First-principles data

Calculations on the Cl-Mg pair (Cl(O)–Mg(Al)) in α-alumina [No. 167] (charge +1, spin 1/2, about C1 symmetry, nucleus: Al with 5 O at 1.77 to 2.02 Å and 1 Cl at 2.26 Å, 2.02 Å from the atom with the most spin) with DD-PBE0 on HSE06 geometries (remark: this charge is never the stable one; the sign means little, as η is near 1) yield a quadrupole coupling constant C_Q(²⁷Al) of -5.81 MHz. Calculations on Mg_Hf in an amorphous HfO2/amorphous SiO2 stack between TiN(001) electrodes with 1.7 excess O per nm² (interface 1 (with the amorphous HfO2), 2.5 Å from the electrode's outermost plane, site with 1 N + 6 O neighbours, 8.6×10¹³ per cm²) with HSE06 (remark: one site in one model; only its sign was checked against measurements) yield a ΔΦ_B,n (> 0 when the effective work function increases) of 0.32 eV. Calculations on an In atom (bonded to 5 O; 2.90 Å from the defect) at interstitial H (charge -1; as a hydroxyl; nearest metals Ga at 2.3 Å, In at 2.7 Å, Zn at 2.7 Å, In at 2.9 Å and In at 3.0 Å) in amorphous 2:1:3 indium-gallium-zinc oxide with LAK on r²SCAN geometries (remark: such values missed their lab check, which had only other elements; a learned potential made the glass; the structure isn't a minimum in HSE06; it may ionize in a larger cell; metals trap two of the electrons, and in HSE06 such forms are almost never as stable as charge +1) yield a quadrupole coupling constant C_Q of ¹¹⁵In of -221 MHz. Calculations on the conversion of adsorbed Mo(CH3)Cl4 and adsorbed hydrogen into adsorbed MoCl4 and adsorbed CH4 on Mo(111) with optB88-vdW//rev-vdW-DF2 (remark: this method puts whole depositions too far uphill) yield a reaction energy at infinite separation of the adsorbed species of 0.30 eV. With RPBE ΔSCF on r²SCAN+rVV10 geometries, we obtain for a C atom (in C2H6N; bonded to 3 H and N; C-N 1.46 Å; one of 3 alike) of the adsorbed product of the step Hf(NMe2)3* → Hf(NMe2)2* + NMe2* (earlier: Hf(NMe2)4 dissociates at its bond to NMe2) on clean (100) surface of TiN (at a coverage of 0.86/nm²) (remark: not checked against measurements; the program warned about the relaxation's electronic state; the product may have lower forms) a core-level C 1s binding-energy shift (relative to C bonded to 3 H and N in gaseous Hf(NMe2)4, a mean over 8 such atoms, after adding the adsorbate-free surface's work function) of -2.46 eV. Calculations on the Be-Be pair (Be(Ga)–Be(Ga)) in wurtzite gallium nitride [No. 186] (q = -1, point group Cs) with r2SCAN yield a ⟨d(Be–N)⟩ (3 neighbors, defect Be with the smaller minimum Be–N distance) of 1.711 angstrom, an average distance to 4 neighbouring N atoms from the defect Be whose closest N is further away of 1.803 angstrom and a total magnetic moment (spin contribution) of 1 Bohr magnetons. With r²SCAN on HSE06 geometries, we obtain for the Cl-Mg pair (Cl(C)–Mg(Si)) in 4H-silicon carbide (4H polytype, charge 0, spin 1/2, on the hexagonal site of C and the quasi-cubic site of Si, about C1 symmetry, nucleus: C with 4 Si at 1.83 to 1.90 Å, 1.83 Å from the atom with the most spin, the lower in isotropic coupling's size of 2 such) a ∫(ρ↑ − ρ↓) dV over the atom's Voronoi cell of 0.028 electrons. With r²SCAN ΔSCF, we obtain for an O atom (neighbours Ga at 1.86 Å (which has 4 O), Ga at 1.92 Å (3 O), Ga at 1.92 Å (5 O); 3.08 Å from the defect) at an O vacancy holding one H (charge -1; as H on metal; the missing O was bonded to 3 Ga; nearest metals Ga at 1.5 Å, Ga at 1.8 Å, Ga at 2.2 Å, Ga at 3.3 Å and Ga at 3.4 Å) in amorphous Ga2O3 (remark: not checked against measurements; a learned potential made the glass; metals trap two of the electrons; without the cell's charged background, about 0.2 eV higher per unit of positive charge) an O 1s chemical shift in binding energy, referenced to the average of all O sites in the defect-free film of -0.26 eV. With harmonic transition-state theory on rev-vdW-DF2, we obtain for the reaction CH3OH* → CH3O* + H* on Si/Ti-terminated Ti5Si3(0001) (remark: this method missed its lab check on barriers; the program warned about an electronic state; the saddle is mainly another motion than the bond's breaking) a log10 of the forward rate constant in s⁻¹ at 200 °C of 11.4, a log10 of the forward rate constant in s⁻¹ at 300 °C of 11.6, a log10 of the forward rate constant in s⁻¹ at 400 °C of 11.7, a log10 of the site-normalized backward rate constant in s⁻¹ at unit coverages, 300 °C of -14.1 and a log10 of the fraction of gas-phase collisions with the surface that lead to reaction at 300 °C of 0.0. Calculations on Si3Ge (space group P-4m2) in which Be replaces 2.08% of the Si atoms (7.5×10²⁰ cm⁻³) (long-range-ordered alloy, q = 0 dopant with periodic images, nearest neighbors 2 Si and 2 Ge, r2SCAN lattice of the undoped host, site point group mm2) with r2SCAN (remark: not checked against measurements; another form is close in energy, and other methods may prefer it) yield a strain along the c axis if the cell were allowed to relax of -0.139 %, a strain ⊥ c expected on cell optimisation of -0.198 %, a Δa/a per unit doping concentration of -2.37 Å^3 and a theoretical E_g(strained) − E_g(unstrained) for the dopant-induced lattice strain alone of -0.015 eV. With scalar-relativistic MP2, we obtain for a two-atom system of uncharged Re and Os in free space (lowest state identified, atoms colliding head-on, vs. initial relative kinetic energy) (remark: not checked against measurements; lacks spin-orbit coupling, which matters here; far from CCSD(T), as second order isn't enough) a r_min at 10 eV of 1.553 angstrom and a r_min at 30 eV of 1.413 angstrom. With r²SCAN+rVV10, we obtain for the reaction SiH2Cl2 → SiH2Cl* + Cl* (dissociative adsorption) on unpassivated Si(100) with a p(2×2) buckled-dimer reconstruction (1.18 nm² surface cell) (remark: not checked against measurements) an adsorption energy E_ads of the reactant (negative = exothermic) of -0.47 eV, an E_rxn of the product vs. separated reactants of -2.35 eV and a ΔE from the isolated reactants to the product at the lowest-energy site found of -2.41 eV. Calculations on W on Hf's site next to interstitial O in HfZrO4 [Pc] (polar orthorhombic phase, Hf and Zr in alternate (001) planes, charge -1, spin 1/2, about C1 symmetry, nucleus: Zr with 7 O at 2.05 to 2.28 Å, 3.48 Å from the atom with the most spin) with HSE06 yield a ∫(ρ↑ − ρ↓) dV over the atom's Voronoi cell of 0.009 electrons, a s-projected spin magnetization within the atom's PAW sphere of 0.003 electrons and a d-orbital spin population in the atom's PAW sphere of 0.006 electrons. Calculations on the surface reaction AlI(a) → Al(a) + I(a) over Al/Rh-terminated RhAl(110) precovered by P at 7.9 per nm² (1.01 nm² surface supercell) with harmonic transition-state theory on rev-vdW-DF2 (remark: this method missed its lab check on clean surfaces' barriers; the layer has a lower arrangement that the search missed; the surface itself rearranges; counts from the reactant's rearranged layer; the search may have missed a lower arrangement of the layer) yield a log10 of the fraction of gas-phase collisions with the surface that lead to reaction at 300 °C of 0.0. With RPBE//rev-vdW-DF2, we obtain for the reaction N2H4* → 2 NH2* on Ru(0001) precovered with 1.9 (MeCp) per nm² (1.59 nm² surface supercell) an activation energy from the adsorbed reactant of 0.43 eV and a reverse reaction barrier with respect to separately adsorbed products of 2.03 eV. With TASK, we obtain for missing O atom with 2 F atoms added, near the boundary of amorphous Al2O3 on amorphous InGaZnO4 (d_int = 0.7 Å (in a-InGaZnO4, from interface #2)) (remark: one site in one model; a metastable level in HSE06; involves a charge at which the stack's own anions bond to each other; the same calculation in HSE06 missed its lab check) a thermodynamic charge-state transition energy (+2/+1) measured from the valence band top of amorphous InGaZnO4 of 0.11 eV. Calculations on P on Si's site with added H near the interface of SiO2 on the polar faces of 4H-SiC (3.2 Å into the 4H-SiC from interface 1, the Si face, (0001), of 4H-SiC against SiO2) with TASK (remark: one site in one model; shallow levels aren't counted; the passivant doesn't stay bonded at the defect) yield a favored charge state with the Fermi energy at the 4H-SiC VBM of 2 e and a thermodynamically stable charge state with the Fermi level at the 4H-SiC CBM of 0.00 e. Calculations on Si3Ge (space group P-4m2) in which In replaces 3.12% of the Ge atoms (3.8×10²⁰ cm⁻³) (periodically doped ordered alloy, neutral impurities, r2SCAN cell parameters from before doping, excluding SOC) with r2SCAN (remark: not checked against measurements) yield an E_V − E_F (undoped host with the same number of holes in jellium) of 0.187 eV. Calculations on SiMe2(NMe2)2 adsorbed on amorphous HfO2 with 6.7 F per nm² (coverage 0.84 per nm², intact) with r²SCAN+rVV10 (remark: one small patch, and a learned potential made the glass; the surface is metastable, as it has a lower form) yield a net QTAIM charge of the adsorbate of 0.16 e and a ΔE_vac on adsorption of -1.40 eV. Calculations on H atom transfer from adsorbed CH2CHCH to the Si-terminated Mo5Si3(110) surface, leaving CHCHCH* with rev-vdW-DF2 (remark: not checked against measurements) yield a reaction energy at infinite separation of the adsorbed species of -0.18 eV. Calculations on (Ba, W):Hf0.5Zr0.5O2, antipolar orthorhombic Pbca, Ba/(all cations) = 6.25%, W/(all cations) = 6.25% (fully relaxed, single Hf14Zr14Ba2W2O64 SQS) with HSE06 on r²SCAN+rVV10 geometries (remark: not checked against measurements) yield a relative energy with respect to the ferroelectric Pca2_1 phase of 1.3 meV per formula unit. With r²SCAN on HSE06 geometries, we obtain for Ge on Al's site next to Ti on Al's site in wurtzite AlN [P63mc] (charge -1, spin 1/2, about Cs symmetry, nucleus: Ti with 4 N at 1.88 to 2.20 Å and 1 Ge at 2.62 Å, part of the defect and with the most spin) (remark: transition-metal guests' couplings missed their lab check; the orbital term is left out, and may be large; in a test radical the isotropic part was over 25% off the all-electron value) a ⁴⁷Ti anisotropic hyperfine coupling b (A∥ = a + 2b) of 12.2 MHz. Calculations on the gas-phase silylation Ti(CH3)2Cp2 + SiH4 → Ti(SiH3)(CH3)Cp2 + CH4 with PBE0-D3(BJ)//ωB97X-D3(BJ) (remark: not checked against measurements) yield an activation enthalpy ΔH‡ at 298 K for the singlet pathway from isolated reactants of 93.8 kJ mol⁻¹. Calculations on a C atom (bonded to 2 H, O and C; one of 4 alike) of intact adsorbed Si(OEt)4 on adsorbate-free Ge(100) with buckled Ge-Ge dimers in a p(2×2) arrangement (at a coverage of 0.78/nm²) with r²SCAN on r²SCAN+rVV10 geometries yield an atoms-in-molecules (AIM) charge on C in the ground state of 0.48 e, a QTAIM charge of C in the presence of the core hole, including the hole's charge of -0.57 e, a Bader electron gain ΔN of the adsorbate in response to core ionization (overestimates the transferred charge) of 0.13 and a peak-to-peak variation of the initial-state carbon 1s shift among like atoms of 0.29 eV. With RPBE//rev-vdW-DF2, we obtain for the reaction Ru(dmbd)(CO)3* → Ru(dmbd)(CO)2* + CO* on Al-terminated RuAl(100) precovered with 22.3 Ru per nm² (1.61 nm² cell, dmbd: 2,3-dimethylbutadiene) (remark: an adsorbed state may be short-lived; it may split as it lands; the search may have missed a lower arrangement of the layer) an activation energy from the adsorbed reactant of 0.10 eV. With r²SCAN+rVV10, we obtain for H substituting for Te (H(Te)) in Bi3SbTe6 [No. 166] (at the 6c lattice site of an ordered alloy, surrounded by 3 bismuth atoms averaging 3.07 Å from the site) a nearest-neighbour distance d_NN of H (neighbour: Bi), charge +1 of 1.93 angstrom, a H off-site displacement, q = +1 of 1.19 angstrom, a nearest-neighbour distance d_NN of H (neighbour: Bi), charge -3 of 1.85 angstrom and a H off-site displacement, q = -3 of 1.52 angstrom. With optB88-vdW//rev-vdW-DF2, we obtain for an adlayer of CH3CH(CH2)CH3 on Al-terminated NiAl(100) (1.0 nm² cell) (remark: not checked against measurements; a forced packing, past saturation) a mean reaction energy per adsorbate for forming the adlayer from CH4(g) and H2(g), at 6.0 nm⁻² of 2.29 eV, a mean reaction energy per adsorbate for forming the adlayer from CH4(g) and H2(g), at 7.0 nm⁻² of 2.97 eV and a mean reaction energy per adsorbate for forming the adlayer from CH4(g) and H2(g), at 8.0 nm⁻² of 4.12 eV. With r2SCAN, we obtain for an O atom (bonded to 2 In and 1 Ga at 1.90 to 2.12 Å) in amorphous In-Ga oxide (In:Ga = 1:1) (defect-free, quenched sample 6) (remark: such values missed their lab check; a learned potential made the glass) a ¹⁷O quadrupolar coupling constant C_Q of 4.82 MHz and an electric field gradient asymmetry parameter of 0.49. With HSE06-D3(BJ)//r²SCAN+rVV10, we obtain for the reaction O-Si(OEt)3* + O → O-Si(OEt)2(OCHMe)* + OH (hydrogen abstraction by a radical; following O-H* + Si(OEt)4 → O-Si(OEt)3* + EtOH; the grafted Si is bonded to one O of the surface) on OH-terminated α-cristobalite SiO2(101) with 4.9 OH nm⁻² as single silanols (1.63 nm² surface cell) (remark: not checked against measurements) a final-state energy with the by-product desorbed, referenced to the isolated reactants of -0.22 eV, a reaction energy from isolated reactants to adsorbed products (before desorption) of -0.42 eV and a ΔE_des (gaseous product) of 0.20 eV. With binary-encounter-Bethe (BEB) theory on Hartree-Fock orbitals with an ωB97M-V threshold, we obtain for gaseous TiF2(NMe2) (name: (dimethylamido)difluorotitanium) (remark: not checked against measurements) a total ionisation cross section σ_ion for 8 eV electrons of 0.0103 Å² and a total ionisation cross section σ_ion for 10 eV electrons of 0.145 Å². With PBEsol, we obtain for the band of the C-C stretch of CH bonded to two C and Ir (mixed with the bend of CH bonded to two C and Ir; the higher in wavenumber of 2 such; one mode per cell) at the reacting site before the step C5H5* + H* → CpH (earlier: CpH dissociates at a bond to H) on clean Ir(111) (1.0 nm² supercell) a mean length of the bonds involved in the stretch of 1.460 angstrom. With DD-PBE0, we obtain for a substitutional fluorine impurity (F_O) in amorphous InGaZnO4 prepared by melt quenching at 3 K/ps (O site, d(Ga–O) = 1.89, 1.89, 1.92 Å in the defect-free cell, E_F = E_CBM, chemical potentials from ½F2 and ½O2) (remark: a learned potential made the glass; not checked against measurements; one site in one model; includes a lasting rearrangement of the glass) an E_form, charge state +1 of -0.93 eV.